the reaction SiH3CH3* → SiH2CH3* + H* on Si-terminated PtSi(011) (axes b < a < c) precovered with 3.8 CH2CHCH2 per nm², 1.58 nm² cell by harmonic transition-state theory on r2SCAN+rVV10//rev-vdW-DF2 (remark: the same calculation in rev-vdW-DF2 missed its lab check on clean surfaces' barriers) -> base-10 logarithm of the forward reaction rate constant in s⁻¹ at 200 °C 1.8, base-10 logarithm of the forward reaction rate constant in s⁻¹ at 300 °C 3.4, base-10 logarithm of the forward reaction rate constant in s⁻¹ at 400 °C 4.6, log10 of the site-normalized backward rate constant in s⁻¹ at unit coverages, 300 °C 1.1, log10(reaction probability per collision from the gas) at 300 °C, site blocking by the layer ignored -8.7
the reaction SiF3I* → SiF3* + I* on Si-terminated ZrSi2(021) (axes c < a < b) by harmonic transition-state theory on r2SCAN+rVV10//rev-vdW-DF2 (remark: the same calculation in rev-vdW-DF2 missed its lab check on barriers; the saddle is mainly another motion than the bond's breaking) -> base-10 logarithm of the forward reaction rate constant in s⁻¹ at 200 °C 11.2, base-10 logarithm of the forward reaction rate constant in s⁻¹ at 300 °C 11.3, base-10 logarithm of the forward reaction rate constant in s⁻¹ at 400 °C 11.4, log10 of the site-normalized backward rate constant in s⁻¹ at unit coverages, 300 °C -5.7, log10 of the fraction of gas-phase collisions with the surface that lead to reaction at 300 °C -1.8
reaction Rh(C2H4)2(Cp)* → Rh(C2H4)2* + (Cp)* on Rh(111) precovered with 5.1 O per nm², slab area 1.57 × 10⁻¹⁴ cm² per cell by harmonic transition-state theory on r2SCAN+rVV10//rev-vdW-DF2 (remark: the same calculation in rev-vdW-DF2 missed its lab check on clean surfaces' barriers; the energy of spin polarization is rev-vdW-DF2's; only an estimate, as no saddle converged; the slab's lower magnetic state isn't used; may be too fast, as any rise to the separated fragments isn't counted) -> base-10 logarithm of the forward reaction rate constant in s⁻¹ at 200 °C 3.5, base-10 logarithm of the forward reaction rate constant in s⁻¹ at 300 °C 5.0, base-10 logarithm of the forward reaction rate constant in s⁻¹ at 400 °C 6.1
N2O* dissociation to NO* + N* on C2H5/Ru(0001) with 4.9 C2H5 species/nm², slab area 1.02 × 10⁻¹⁴ cm² per cell by harmonic transition-state theory on rev-vdW-DF2 (remark: this method missed its lab check on clean surfaces' barriers; the layer has a lower arrangement that the search missed; the layer rearranges into a higher form than its reference, and a lower one may exist; the search may have missed a lower arrangement of the layer) -> base-10 logarithm of the forward reaction rate constant in s⁻¹ at 200 °C 11.8, base-10 logarithm of the forward reaction rate constant in s⁻¹ at 300 °C 12.0, base-10 logarithm of the forward reaction rate constant in s⁻¹ at 400 °C 12.2, log10 of the site-normalized backward rate constant in s⁻¹ at unit coverages, 300 °C -7.1
reaction Zr(CH3CH(CH2)CH3)CpCl2* + H* → ZrCpCl2* + CH3CH(CH3)CH3* on Al-terminated D023-ZrAl3(110) by harmonic transition-state theory on RPBE//rev-vdW-DF2 -> log10(kf/s⁻¹) at 200 °C, per site at unit coverages 9.1, log10(kf/s⁻¹) at 300 °C, per site at unit coverages 9.8, log10(kf/s⁻¹) at 400 °C, per site at unit coverages 10.4, log10 of the site-normalized backward rate constant in s⁻¹ at unit coverages, 300 °C -5.4
the reaction N2H4* → NH2NH* + H* on Ir(211) precovered with 1.6 (MeCp) per nm², 1.82 nm² cell by harmonic transition-state theory on RPBE//rev-vdW-DF2 -> base-10 logarithm of the forward reaction rate constant in s⁻¹ at 200 °C 8.1, base-10 logarithm of the forward reaction rate constant in s⁻¹ at 300 °C 9.0, base-10 logarithm of the forward reaction rate constant in s⁻¹ at 400 °C 9.6, log10 of the site-normalized backward rate constant in s⁻¹ at unit coverages, 300 °C 2.0
reaction N2* → 2 N* on Si-terminated NbSi2(10-12) precovered with 5.9 N per nm², slab area 1.53 × 10⁻¹⁴ cm² per cell by harmonic transition-state theory on rev-vdW-DF2 (remark: this method missed its lab check on clean surfaces' barriers; the surface itself rearranges; the layer rearranges into a lower form than its reference; counts from the reactant's rearranged layer) -> base-10 logarithm of the forward reaction rate constant in s⁻¹ at 200 °C 5.0, base-10 logarithm of the forward reaction rate constant in s⁻¹ at 300 °C 6.4, base-10 logarithm of the forward reaction rate constant in s⁻¹ at 400 °C 7.4, log10 of the site-normalized backward rate constant in s⁻¹ at unit coverages, 300 °C -3.6
reaction Ni(tmeda)Cl2* → Ni(tmeda)Cl* + Cl* on Al-terminated Ni2Al3(10-11), tmeda: tetramethylethylenediamine by harmonic transition-state theory on rev-vdW-DF2 (remark: this method missed its lab check on barriers; it probably has a faster way to split) -> base-10 logarithm of the forward reaction rate constant in s⁻¹ at 200 °C 12.2, base-10 logarithm of the forward reaction rate constant in s⁻¹ at 300 °C 12.2, base-10 logarithm of the forward reaction rate constant in s⁻¹ at 400 °C 12.2, log10 of the site-normalized backward rate constant in s⁻¹ at unit coverages, 300 °C 6.8, log10 of the fraction of gas-phase collisions with the surface that lead to reaction at 300 °C 0.0
reaction Cu(P(CH3)3)(Cp)* → Cu(Cp)* + P(CH3)3* on Al/Cu-terminated θ-CuAl2(101) by harmonic transition-state theory on rev-vdW-DF2 (remark: this method missed its lab check on barriers; a bond is so stretched that an adsorbate may be little more than its pieces) -> base-10 logarithm of the forward reaction rate constant in s⁻¹ at 200 °C 7.0, base-10 logarithm of the forward reaction rate constant in s⁻¹ at 300 °C 8.0, base-10 logarithm of the forward reaction rate constant in s⁻¹ at 400 °C 8.7
bond-breaking step CH3C(C)NC(CH2)NC(CH2)CH2* → CH3C(C)NCCH2* + CH2C(CH2)N* on η2-CuAl(001) (b < c < a) terminated in Al/Cu by harmonic transition-state theory on RPBE//rev-vdW-DF2 -> base-10 logarithm of the forward reaction rate constant in s⁻¹ at 200 °C 3.8, base-10 logarithm of the forward reaction rate constant in s⁻¹ at 300 °C 5.6, base-10 logarithm of the forward reaction rate constant in s⁻¹ at 400 °C 6.9, log10 of the site-normalized backward rate constant in s⁻¹ at unit coverages, 300 °C -0.8
the reaction ScCp2Cl* → Sc(cyclo[CCHCHCHCH])CpCl* + H* on Al/Sc-terminated Al3Sc(111) precovered with 10.3 H per nm², 2.03 nm² cell by harmonic transition-state theory on rev-vdW-DF2 (remark: this method missed its lab check on clean surfaces' barriers; may be too fast, as any rise to the separated fragments isn't counted) -> base-10 logarithm of the forward reaction rate constant in s⁻¹ at 200 °C 1.1, base-10 logarithm of the forward reaction rate constant in s⁻¹ at 300 °C 3.1, base-10 logarithm of the forward reaction rate constant in s⁻¹ at 400 °C 4.5
decomposition of SiI4* into SiI3* and I* over the Mo/Si-terminated (110) facet of MoSi2 in its tetragonal phase by harmonic transition-state theory on rev-vdW-DF2 (remark: this method missed its lab check on barriers; the barrier may be too low, as DFT didn't follow the whole path) -> base-10 logarithm of the forward reaction rate constant in s⁻¹ at 200 °C 9.3, base-10 logarithm of the forward reaction rate constant in s⁻¹ at 300 °C 9.9, base-10 logarithm of the forward reaction rate constant in s⁻¹ at 400 °C 10.3, log10 of the site-normalized backward rate constant in s⁻¹ at unit coverages, 300 °C 2.2, log10 of the fraction of gas-phase collisions with the surface that lead to reaction at 300 °C 0.0
reaction H2* → 2 H* on Ru/Si-terminated CsCl-type RuSi(110) precovered with 14.4 H per nm², slab area 0.97 × 10⁻¹⁴ cm² per cell by harmonic transition-state theory on RPBE//rev-vdW-DF2 (remark: getting through the layer probably has a higher barrier) -> base-10 logarithm of the forward reaction rate constant in s⁻¹ at 200 °C 8.3, base-10 logarithm of the forward reaction rate constant in s⁻¹ at 300 °C 8.6, base-10 logarithm of the forward reaction rate constant in s⁻¹ at 400 °C 8.8, log10 of the site-normalized backward rate constant in s⁻¹ at unit coverages, 300 °C 12.4, log10(reaction probability per collision from the gas) at 300 °C, site blocking by the layer ignored -3.7
reaction MoO2(acac)2* → MoO2(CH3C(O)CHC(CH2)O)(acac)* + H* on Mo(321) precovered with 5.4 CH3 per nm², 1.67 nm² cell, acac: acetylacetonate by harmonic transition-state theory on rev-vdW-DF2 (remark: this method missed its lab check on clean surfaces' barriers; the layer rearranges into a higher form than its reference, and a lower one may exist; a stray imaginary mode, so a lower structure may lie near; the search may have missed a lower arrangement of the layer; may be too fast, as any rise to the separated fragments isn't counted) -> base-10 logarithm of the forward reaction rate constant in s⁻¹ at 200 °C 8.6, base-10 logarithm of the forward reaction rate constant in s⁻¹ at 300 °C 9.5, base-10 logarithm of the forward reaction rate constant in s⁻¹ at 400 °C 10.2
the reaction HI* + O* → OH* + I* on Si-terminated HfSi(210) (axes b < c < a) by harmonic transition-state theory on rev-vdW-DF2 (remark: this method missed its lab check on barriers) -> log10(kf/s⁻¹) at 200 °C, per site at unit coverages 9.8, log10(kf/s⁻¹) at 300 °C, per site at unit coverages 10.3, log10(kf/s⁻¹) at 400 °C, per site at unit coverages 10.7, log10 of the site-normalized backward rate constant in s⁻¹ at unit coverages, 300 °C 5.3
the reaction CH3CH(CH3)NH* → CH3CH(CH3)N* + H* on Co/Si-terminated CoSi2(110) by harmonic transition-state theory on optB88-vdW//rev-vdW-DF2 (remark: the same calculation in rev-vdW-DF2 missed its lab check on barriers) -> base-10 logarithm of the forward reaction rate constant in s⁻¹ at 200 °C 2.9, base-10 logarithm of the forward reaction rate constant in s⁻¹ at 300 °C 4.7, base-10 logarithm of the forward reaction rate constant in s⁻¹ at 400 °C 6.0, log10 of the site-normalized backward rate constant in s⁻¹ at unit coverages, 300 °C 4.1
splitting of adsorbed SiF4 into adsorbed SiF3 and one F adatom on the Si-terminated (112) face of tetragonal WSi2 precovered with fluorine at an areal density of 9.6 atoms/nm², slab area 1.24 × 10⁻¹⁴ cm² per cell by harmonic transition-state theory on optB88-vdW//rev-vdW-DF2 (remark: the same calculation in rev-vdW-DF2 missed its lab check on clean surfaces' barriers; the surface itself rearranges; may include a further rebuilding of the surface) -> base-10 logarithm of the forward reaction rate constant in s⁻¹ at 200 °C -12.4, base-10 logarithm of the forward reaction rate constant in s⁻¹ at 300 °C -8.2, base-10 logarithm of the forward reaction rate constant in s⁻¹ at 400 °C -5.3, log10(reaction probability per collision from the gas) at 300 °C, site blocking by the layer ignored -19.6
elementary step SiBr2CH3* + * → SiBrCH3* + Br* on Mo5Si3(110) with Si termination by harmonic transition-state theory on r2SCAN+rVV10//rev-vdW-DF2 (remark: the same calculation in rev-vdW-DF2 missed its lab check on barriers; the saddle is mainly another motion than the bond's breaking) -> base-10 logarithm of the forward reaction rate constant in s⁻¹ at 200 °C 10.6, base-10 logarithm of the forward reaction rate constant in s⁻¹ at 300 °C 11.0, base-10 logarithm of the forward reaction rate constant in s⁻¹ at 400 °C 11.2, log10 of the site-normalized backward rate constant in s⁻¹ at unit coverages, 300 °C 1.8
SiH2I2* → SiH2I* + I* step on IrSi(011) with Si termination, axes b < a < c, and 5.1 F per nm² preadsorbed, slab area 1.57 × 10⁻¹⁴ cm² per cell by harmonic transition-state theory on r2SCAN+rVV10//rev-vdW-DF2 (remark: the same calculation in rev-vdW-DF2 missed its lab check on clean surfaces' barriers; it may split as it lands) -> base-10 logarithm of the forward reaction rate constant in s⁻¹ at 200 °C 6.6, base-10 logarithm of the forward reaction rate constant in s⁻¹ at 300 °C 7.6, base-10 logarithm of the forward reaction rate constant in s⁻¹ at 400 °C 8.3
bond cleavage in CHNH2* yielding NH2* and CH* on the Sc/Si-terminated (010) facet of ScSi (axes chosen so that c < a < b) by harmonic transition-state theory on r2SCAN+rVV10//rev-vdW-DF2 (remark: the same calculation in rev-vdW-DF2 missed its lab check on barriers) -> base-10 logarithm of the forward reaction rate constant in s⁻¹ at 200 °C 7.8, base-10 logarithm of the forward reaction rate constant in s⁻¹ at 300 °C 8.8, base-10 logarithm of the forward reaction rate constant in s⁻¹ at 400 °C 9.5, log10 of the site-normalized backward rate constant in s⁻¹ at unit coverages, 300 °C -6.4
the reaction (Cp)* → cyclo[CCHCHCHCH]* + H* on Si/Ti-terminated Ti5Si3(0001) by harmonic transition-state theory on optB88-vdW//rev-vdW-DF2 (remark: the same calculation in rev-vdW-DF2 missed its lab check on barriers; the program warned about an electronic state) -> base-10 logarithm of the forward reaction rate constant in s⁻¹ at 200 °C 5.4, base-10 logarithm of the forward reaction rate constant in s⁻¹ at 300 °C 6.7, base-10 logarithm of the forward reaction rate constant in s⁻¹ at 400 °C 7.7, log10 of the site-normalized backward rate constant in s⁻¹ at unit coverages, 300 °C -1.5
reaction SiO* → O* + Si* on Si-terminated Mo3Si(110) precovered with 17.7 Si per nm², slab area 1.35 × 10⁻¹⁴ cm² per cell by harmonic transition-state theory on r2SCAN+rVV10//rev-vdW-DF2 (remark: the same calculation in rev-vdW-DF2 missed its lab check on clean surfaces' barriers; the surface itself rearranges; the barrier may be too high, as the path starts above the reactants' lowest state; the search may have missed a lower arrangement of the layer) -> base-10 logarithm of the forward reaction rate constant in s⁻¹ at 200 °C 2.7, base-10 logarithm of the forward reaction rate constant in s⁻¹ at 300 °C 4.4, base-10 logarithm of the forward reaction rate constant in s⁻¹ at 400 °C 5.7, log10 of the site-normalized backward rate constant in s⁻¹ at unit coverages, 300 °C 1.9
surface step RhCl(CO)2(ads) → RhCl(CO)(ads) + CO(ads) on Al/Rh-terminated RhAl(110) with a preadsorbed Cl coverage of 5.9 nm⁻², slab area 1.01 × 10⁻¹⁴ cm² per cell by harmonic transition-state theory on RPBE//rev-vdW-DF2 (remark: an adsorbed state may be short-lived; may be too fast, as any rise to the separated fragments isn't counted) -> base-10 logarithm of the forward reaction rate constant in s⁻¹ at 200 °C 5.1, base-10 logarithm of the forward reaction rate constant in s⁻¹ at 300 °C 6.3, base-10 logarithm of the forward reaction rate constant in s⁻¹ at 400 °C 7.2
reaction NiO(iPr-dad)* → NiO* + iPr-dad* on Ni(111), iPr-dad: 1,4-diisopropyl-1,4-diazabutadiene by harmonic transition-state theory on r2SCAN+rVV10//rev-vdW-DF2 (remark: the same calculation in rev-vdW-DF2 missed its lab check on barriers; its magnetic state may differ from rev-vdW-DF2's) -> base-10 logarithm of the forward reaction rate constant in s⁻¹ at 200 °C 2.8, base-10 logarithm of the forward reaction rate constant in s⁻¹ at 300 °C 4.5, base-10 logarithm of the forward reaction rate constant in s⁻¹ at 400 °C 5.8